Computed values

r²SCAN run on wurtzite gallium nitride [P63mc], Na_Ga center, charge -2, atom: Ga with 4 N at 1.87 to 1.97 Å, 3.2 Å from the defect finished: ground-state partial charge on gallium from Bader analysis = 1.61 e, Ga Bader charge variation ΔQ with respect to the perfect lattice = 0.00 e
r²SCAN run on beta-Ga2O3 [C2/m], S on O's site next to interstitial Ga, charge +1, on the Ga site with 6 O at 1.94 to 2.08 Å and the O site with 3 Ga at 1.84 to 1.94 Å finished: net atomic charge from Bader analysis for one Ga atom 0.3 Å from the center of the defect = 1.29 e, net atomic charge from Bader analysis for one Ga atom 2.0 Å from the center of the defect = 1.36 e, mean QTAIM charge q(O) of 3 atoms 2.0 Å from the centre of the defect = -1.30 e, mean QTAIM charge q(O) of 2 atoms 2.8 Å from the centre of the defect = -1.31 e, net atomic charge from Bader analysis for one O atom 2.9 Å from the center of the defect = -1.31 e, net atomic charge from Bader analysis for one Ga atom 3.0 Å from the center of the defect = 1.79 e